Q: What does HSE06 give for CsH$_{4}$F$_{5}$ [#82]?
A: The calculated band gap is 9.78 eV.

Q: What does r²SCAN give for NaIr$_{4}$CdSi$_{4}$ [#123]?
A: The density is 10.44 g/cm³, the energy above competing phases is 32 meV/atom, the cohesive energy is 5.50 eV/atom and the states at Fermi level is 0.32 per eV per atom.

Task: estimate the PBEsol+DMFT at 600 K, paramagnetic result for orthorhombic LuCrO$_{3}$ (double counting: following, kelvin: 600).
Answer: paramagnet's gap by DMFT 2.4 eV, paramagnet's largest lasting local moment along one axis by DMFT 2.9 μB and largest instantaneous local moment along one axis by DMFT 3.04 μB

Q: What does HSE06 give for NaP [#19]?
A: The net magnetic moment is 0.00 μB per atom.